Calculated properties

Fe$_{\mathrm{Ga}}$-Li$_{\mathrm{Ga}}$ in wurtzite GaN (charge -2, spin 5/2, about Cs symmetry, nucleus: Ga with 4 N at 1.88 to 1.99 Å, 3.14 Å from the atom with the most spin, mean of 2 alike) was studied in DD-PBE0 on HSE06 geometries (remark: the isotropic part lacks core polarization), where its isotropic hyperfine parameter a(⁶⁹Ga) equals 17.3 MHz and its Ga-69 dipolar hyperfine constant A$_{dip}$ (A∥ = A$_{iso}$ + 2A_dip) equals 1.51 MHz.